formula	symmetry	system	theory	remark	result
monoclinic ordered Hf$_{0.5}$Zr$_{0.5}$SeTe	Cm, monoclinic	2D slab, 1 layer	LDA	-	density of states within about 0.2 eV of the Fermi level 0.222 states/eV per atom
rhombohedral ordered Hf$_{0.25}$Zr$_{0.75}$N	R$\bar{3}$m, rhombohedral	substitutional W impurity at the Zr site (site 2 of 2), 1 in 12	GGA-PBEsol	-	lattice constant a 3.195 Å; lattice constant c 31.35 Å; mean distance from the doped site to its 6 nearest neighbours 2.234 Å; change in volume per atom -1.176 %
CuCd2GaSe4	I-42m	Zn substituting for Ga, 1 in 4	GGA-PBE	-	substitution energy 0.47 eV
monoclinic ordered Cs$_{0.5}$K$_{1.5}$PbO$_3$	Pm, monoclinic	-	HSE03	doubtful: it includes the strain energy of another functional's geometry	energy of mixing from Cs2PbO3 and K2PbO3 in the Cmcm structure -3.351 meV/atom
monoclinic ordered W$_{0.5}$Mo$_{0.5}$O$_2$	Cm, monoclinic	-	HSEsol	-	theoretical smallest direct gap 2.171 eV
MgSiO$_3$ (magnesium metasilicate)	-	(100)-oriented film, about 12 Å thick (on the ordered crystal's own axes), with Se for the outermost O	GGA-PBE	-	electron affinity 3.14 eV
tetragonal Cs$_2$PbCdBr$_6$ (cesium lead cadmium bromide)	P4/mmm, tetragonal	-	GGA-PBE	-	theoretical band gap 0.71 eV
tetragonal NiZnAl$_4$ intermetallic	I422, tetragonal	(100) face, 15.1 Å film	r²SCAN	-	surface energy 1.20 J/m2
tetragonal Cu$_3$SbSe$_4$	I$\bar{4}$2m, tetragonal	substitutional Sn impurity at the Sb site, 1 in 4	GGA-PBEsol	-	density of states within about 0.4 eV of the Fermi level 0.386 states/eV per atom
MnP-type nickel monosilicide	Pnma, orthorhombic	-	revPBE	-	density of states within about 0.2 eV of the Fermi level 0.285 states/eV per atom
Sc2InN3	I4/mmm	(110) surface, 6.9 Å film	GGA-PBE	-	ionization energy 4.08 eV
Heusler LiPd$_2$Ga	Fm$\bar{3}$m, cubic	(110) face, 10.5 Å film	GGA-PBEsol	-	mean distance to the nearest neighbour 2.544 Å; distance between the film's outermost nuclei 9.362 Å; shortest distance between two atoms 2.478 Å